Ga2Si2O7 (No. 12), (110) slab
functional: r²SCAN
specific surface energy: 0.67 J/m^2

Ni3Ga3Ge2 (R3m), (10-14) surface, no spin
functional: r²SCAN
specific surface energy: 1.11 J/m^2